DFT results

We ran r2SCAN+rVV10 with HSE06 band edges on Pm-3m YPt3(110) on Pnma Bi2S3(100) (remark: this method failed a lab check: a barrier's change between two metals on one substrate) and found that its Φ_Bn is 0.150 eV and its Φ_Bp is 1.48 eV.
When Ir2Si on SiGe(001) is calculated with r2SCAN with HSE06 band edges, the Φ_Bn is 0.772 eV and the Φ_Bp is 0.262 eV.